Computed values

Calculations on a primary knock-on boron atom in BN (boron nitride) (hexagonal BN structure, bonded to 3 N, 192-atom cell at 0 K, at r2SCAN+rVV10's lattice, kicked along [1 -0.49 -0.51 -0.02], 31° from pointing at a bonded neighbour, on a line that passes 0.1 Å from the B atom 2.5 Å ahead) with r²SCAN molecular dynamics yield a peak kinetic energy of any non-PKA atom (11.9 eV recoil) of 2.9 eV, a peak kinetic energy of any non-PKA atom (17.2 eV recoil) of 4.0 eV, a peak kinetic energy of any non-PKA atom (20.6 eV recoil) of 4.7 eV, a peak kinetic energy of any non-PKA atom (24.8 eV recoil) of 5.4 eV, a peak kinetic energy of any non-PKA atom (29.7 eV recoil) of 6.2 eV and a peak kinetic energy of any non-PKA atom (35.7 eV recoil) of 7.0 eV.